crystal, symmetry, method, bulk modulus [GPa]
Hf2NbBi, P4/mmm, HISS, 131
Hg3Zn2Te5, I-4m2, PBEsol, 45